r²SCAN+rVV10 predicts that BaCu₂ZrSe₄ (space group I222, orthorhombic) has a band center ε_4p − E_VBM of occupied Se states of -3.08 eV.
r²SCAN+rVV10 gives BaSi₂As₂ (space group P4₂mc, tetragonal) a band center ε_4p − E_VBM of occupied As states of -2.78 eV.
r²SCAN+rVV10 gives Tl₂HgAuCl₆ (space group C2/m, monoclinic) a band center ε_5d − E_VBM of occupied Au states of -3.63 eV, a Cl 3p electron count per atom (filled states) of 5.5 and a band center ε_3p − E_VBM of occupied Cl states of -3.11 eV.
r²SCAN+rVV10 predicts that Cu2In2Te3S (space group C2) has a band center ε_5s − E_VBM of occupied Te states of -11.66 eV, a Te 5p electron count per atom (filled states) of 4.5, a band center ε_5p − E_VBM of occupied Te states of -3.19 eV, a S 3p electron count per atom (filled states) of 4.7 and a band center ε_3p − E_VBM of occupied S states of -4.31 eV.
r²SCAN+rVV10 gives KCdAcCl₆ (space group P-31c, trigonal) a band center ε_5f − E_VBM of occupied Ac states of -0.93 eV, a Cl 3p electron count per atom (filled states) of 5.6 and a band center ε_3p − E_VBM of occupied Cl states of -0.85 eV.
DFT (r2SCAN) gives Cs₂Gd₄Cu₄S₉ (space group C2/m, monoclinic) a band center ε_3d − E_VBM of occupied Cu states of -1.85 eV, a S 3p electron count per atom (filled states) of 4.9 and a band center ε_3p − E_VBM of occupied S states of -3.13 eV.
r²SCAN+rVV10 predicts that RbHgPuSe3 (space group Cmcm) has a band center ε_5f − E_VBM of occupied Pu states of -0.77 eV, a Se 4p electron count per atom (filled states) of 4.7 and a band center ε_4p − E_VBM of occupied Se states of -2.63 eV.
r²SCAN+rVV10 predicts that TlCdZnCl₅ (space group C2/c, monoclinic) has a band center ε_3d − E_VBM of occupied Zn states of -5.32 eV, a Cl 3p electron count per atom (filled states) of 5.6 and a band center ε_3p − E_VBM of occupied Cl states of -1.82 eV.
r²SCAN+rVV10 predicts that K₄Pu₃TiTe₈ (space group R-3m, rhombohedral) has a band center ε_3d − E_VBM of occupied Ti states of -1.65 eV, a Te 5s electron count per atom (filled states) of 1.7, a band center ε_5s − E_VBM of occupied Te states of -10.62 eV, a Te 5p electron count per atom (filled states) of 4.7 and a band center ε_5p − E_VBM of occupied Te states of -2.22 eV.
r²SCAN+rVV10 gives KTl₅Br₆ (space group C2/m, monoclinic) a band center ε_4p − E_VBM of occupied Br states of -1.86 eV.
r²SCAN+rVV10 predicts that Tl2CdBr8 (space group C2/m) has a band center ε_4p − E_VBM of occupied Br states of -1.37 eV.
r²SCAN+rVV10 gives AgGaTeS (space group Cc, monoclinic) a band center ε_5s − E_VBM of occupied Te states of -11.16 eV, a Te 5p electron count per atom (filled states) of 4.4, a band center ε_5p − E_VBM of occupied Te states of -2.54 eV, a S 3p electron count per atom (filled states) of 4.7 and a band center ε_3p − E_VBM of occupied S states of -3.68 eV.
DFT (r2SCAN) gives Ra₂CeAg₅S₆ (space group C2/m, monoclinic) a band center ε_3p − E_VBM of occupied S states of -3.35 eV.
DFT (r2SCAN) gives Bi₂MgMnS₄Cl₂ (space group C2/m, monoclinic) a band center ε_3p − E_VBM of occupied S states of -3.03 eV, a Cl 3p electron count per atom (filled states) of 5.7 and a band center ε_3p − E_VBM of occupied Cl states of -3.35 eV.
DFT (r2SCAN) gives BaNiSc₂S₄ (space group Cmcm, orthorhombic) a band center ε_3p − E_VBM of occupied S states of -4.41 eV.
r²SCAN+rVV10 predicts that Ag₃SbCl₈ (space group C222, orthorhombic) has a band center ε_3p − E_VBM of occupied Cl states of -3.23 eV.